Calculated properties

A sheet of InGaTe2 was studied in SCAN (remark: doubtful), where its conduction band minimum below the vacuum level equals 4.02 eV.

Within PBE+D4, a 2D sheet of GaInSeTe (bilayer, 180° twist, Se above a hollow site) (remark: doubtful) is found to have a conduction band minimum below the vacuum level of 3.77 eV.

A sheet of SnBiSbTe4 (two layers, turned 180°, Te over a deeper Te) was studied in HSEsol (remark: doubtful), where its conduction band minimum below the vacuum level equals 4.45 eV.

A 2D sheet of SnSb2Te4 (two monolayers stacked with a 180° twist, tellurium above antimony) was studied in HSE06@PBE (remark: doubtful), where its conduction band minimum below the vacuum level equals 4.14 eV.

A sheet of WSTe (two layers, turned 180°, S over W) was studied in HSE06 (remark: doubtful), where its conduction band minimum below the vacuum level equals 2.90 eV.

A 2D sheet of CrPCl (bilayer, one layer rotated by 180°, P directly above P) was studied in r²SCAN+rVV10 (remark: doubtful), where its conduction band minimum below the vacuum level equals 6.58 eV.

Within PBE+D3, a 2D sheet of InTe (indium(II) telluride) (bilayer, parallel stacking, Te over Te) is found to have a conduction band minimum below the vacuum level of 3.96 eV.

A sheet of WTe2 (two layers, parallel, Te over Te) was studied in PBEsol, where its conduction band minimum below the vacuum level equals 3.60 eV.